DFT results

Crystal, Space group, Case, Method, Remark, Result
TaZrSi (001), I4/mmm, 7.3-Å-thick slab, GGA-PBEsol, -, electron work function 3.21 eV
strontium orthosilicate (010), Fddd, 5.1-Å-thick slab, r2SCAN+D3(BJ)-ATM, -, calculated direct band gap 3.262 eV
AlGaSe3, Cmc21, "atomically thin sheet, 1-layer", rVV10, -, cleavage energy Ecl 0.35 J/m2
Ta4Nb2C3, P3m1, "P substituting for C (site 1 of 3), 1 in 12", r²SCAN, -, ΔE_sub 2.14 eV
Hg3Eu (0001), P63/mmc, 5.0-Å-thick slab, HSE, not the ground state; doubtful, net magnetization 1.86 μB per atom
CoIrSi, P4/nmm, "Ag incorporated on the Ir sublattice, 1 out of 8", GGA-PBEsol, -, average DOS within approximately ±0.4 eV of the Fermi level 1.026 states/eV per atom
In6TeS3Se2, Cm, -, r2SCAN+D3(BJ), -, average interlayer distance d 8.449 Å
NiPt3 (100), I4/mmm, 3.8-Å-thick slab, HSE, "doubtful: the cells may be in different spin or electronic states, so their differences needn't come from the stated change", average DOS within approximately ±0.2 eV of the Fermi level 0.415 states/eV per atom; spin polarization near the Fermi level -14.31 %; largest local magnetic moment (spin contribution) 1.581 μB
Ga3AlCu8Y2, P-4m2, -, r²SCAN, -, reflectance at 589 nm 52.04 %; refractive index at a wavelength of 589 nm 3.312; refractive index at a wavelength of 193 nm 1.113; optical constant k at λ = 193 nm 2.029
WNbS4, P1, "neutral W on the Nb site, 36 atoms per supercell, pure elements as reference", rev-vdW-DF2, doubtful: it includes the strain energy of another functional's geometry, energy of formation 0.59 eV
Cd4ZnO5, R3m, "(11-20) surface, 7.0 Å film", HISS, -, electron affinity χ 4.49 eV
WNbTa2C4, P4mm, -, GGA-PBEsol, -, average DOS within approximately ±0.2 eV of the Fermi level 0.351 states/eV per atom; GH 215.8 GPa; polycrystalline Young's modulus (Hill) 536.9 GPa; second-order elastic constant C11 629.6 GPa; second-order elastic constant C12 272.6 GPa; second-order elastic constant C13 137.5 GPa
Ba4AgAuO4F2, C2/m, -, GGA-PBEsol, -, volume 22.0 Å3/atom
Rh9TaNp2, P-3m1, -, MACE-MPA-0 (machine-learned potential), -, volume 15.8 Å3/atom
B6C, R-3m, "As substituting for C, 1 in 8", PET-OMAD-S (machine-learned potential), -, ΔE_sub -0.34 eV
Co3Ca2O8, C2/m, "F incorporated on the O sublattice (site 1 of 3), 1 out of 16", r²SCAN, -, ΔE_sub -1.33 eV
Zn4CuHf5, P4/mmm, "neutral vacancy on the Zn sublattice (site 1 of 2), 40-site supercell", GGA-PBEsol, -, average DOS within approximately ±0.4 eV of the Fermi level 0.760 states/eV per atom
TiSi4C5, Cm, "B incorporated on the Si sublattice (site 4 of 4), 1 out of 12", MACE-MPA-0 (machine-learned potential), -, ΔE_sub 1.88 eV
Hg2Zn2BeTe5, Pm, -, GGA-PBEsol, -, electron effective mass m* 0.05 m_0
In3Ga2P2As3, Cm, "neutral P-on-As antisite (next to 3 Ga and 1 In), 30-atom cell, from the pure elements", LDA, doubtful: it includes the strain energy of another functional's geometry, energy of formation 0.04 eV
GaTa4P, P4/mcc, -, SOGGA, -, average DOS within approximately ±0.4 eV of the Fermi level 0.533 states/eV per atom
MoTiSi3C5, P3m1, "Nb incorporated on the Ti sublattice, 1 out of 4", r²SCAN, -, average DOS within approximately ±0.4 eV of the Fermi level 0.346 states/eV per atom
TaHfS2Se2, C2/m, "atomically thin sheet, 4 layers thick", MS0, doubtful, electron work function 5.09 eV
Cd4NaP3 (11-20), R-3m, 4.3-Å-thick slab, sX-LDA, -, E_vac − E_VBM 3.87 eV
TiMoPd6, Pmm2, "neutral Mo vacancy, 32-atom cell, from the pure elements", PET-OMAD-S (machine-learned potential), -, energy of formation 1.68 eV
half-Heusler IrZrAs (110), -, 8.6-Å-thick slab, GGA-PBEsol, -, calculated bandgap 0.00 eV
TaMoS4, Pc, "sheet, 2 layers", r2SCAN+D3(BJ), -, average DOS within approximately ±0.2 eV of the Fermi level 0.451 states/eV per atom
wurtzite GaAs, P63mc, "Ag substituting for Ga, 1 in 18", SevenNet-l3i5 (machine-learned potential), -, ΔE_sub 1.50 eV
SrPtAl2Si, I4mm, "neutral Sr interstitial, 25-atom cell", LDA, -, average DOS within approximately ±0.4 eV of the Fermi level 0.340 states/eV per atom
AlB2-type zirconium diboride, -, "Ce incorporated on the Zr sublattice, 1 out of 8", HSE, -, average DOS within approximately ±0.4 eV of the Fermi level 0.143 states/eV per atom
Ni4Ca4OF23, P1, -, ωB97X, -, calculated widest gap in the density of states around EF 8.264 eV; calculated energy gap between occupied and unoccupied states 8.264 eV; largest local magnetic moment (spin contribution) 0.949 μB
GeSb4S7, P-3m1, "neutral vacancy on the S sublattice (site 1 of 4), 36 atoms per supercell, pure elements as reference", HSE, doubtful: it includes the strain energy of another functional's geometry, energy of formation 0.66 eV